When L21 Co2ZnGe(110) surface is calculated with RPBE (remark: on (110), next to Co), the barrier to splitting adsorbed H2S in RPBE is 0.19 eV, the transition-state energy for splitting H2S in RPBE is -0.08 eV and the energy of H2S's fragments side by side in RPBE is -1.03 eV.